DFT results

Zn2SiO5 in Imm2, temperature: 300 / HSE06 / lattice thermal conductivity along c at 300 K by the Boltzmann equation in HSE06: 10.00 W/(m K)
monoclinic Ti3GeO8 in P2/m, temperature: 300, grain: 20 / HSE06 / lattice thermal conductivity along c at 300 K by the Boltzmann equation in HSE06: 4.64 W/(m K)
spinel MgRh2O4 in Fd-3m, temperature: 300 / HSE06 / lattice thermal conductivity along c at 300 K by the Boltzmann equation in HSE06: 71.54 W/(m K)
orthorhombic Cd2BeTe3 in Cmc2_1, temperature: 300 / HSE06 / lattice thermal conductivity along c at 300 K by the Boltzmann equation in HSE06: 5.32 W/(m K)
La3YO6 in Ia-3, temperature: 300 / HSE06 / lattice thermal conductivity along c at 300 K by the Boltzmann equation in HSE06: 6.23 W/(m K)
tetragonal ordered Hg0.5Zn0.5GeAs2 in I-4, temperature: 300 / HSE06+D3 / lattice thermal conductivity along c at 300 K by the Boltzmann equation in HSE06: 5.35 W/(m K)